Calculated properties

crystal; case; functional; remark; minimum E_seg with respect to an equivalent bulk CoSi2 site (negative if bound) [eV]
interstitial B at the Σ9 (221)[1-10] symmetric tilt grain boundary in fluorite CoSi2; solute coverage 0.79 atoms/nm²; r2SCAN; not checked against measurements; -1.44